First-principles data

Within DFT-HSE06, a Si dangling bond (backed by three C) near the interface of SiO2 on the polar faces of 4H-SiC (model 3) (0.6 Å into the 4H-SiC from interface 1, the Si face, (0001), of 4H-SiC against SiO2, total charge +1, reaction: Si-H + H on an anion → bare Si + H2) (remark: one path at one site in one model; the reactants have a lower arrangement; this method missed its lab check) is found to have an E_a (forward) of 0.80 eV and a reaction energy, ΔE of 0.34 eV. Within DFT-r2SCAN, an O vacancy near the interface of nitrided SiO2 on Si(001) (0.2 Å into the amorphous SiO2 from interface 1, total charge 0, reaction: Si-Si + H2 → Si-H + H-Si) (remark: one path at one site in one model; an end point may not be fully relaxed; not checked against measurements) is found to have an E_a (forward) of 1.46 eV, a backward barrier of 1.80 eV and a reaction energy, ΔE of -0.34 eV.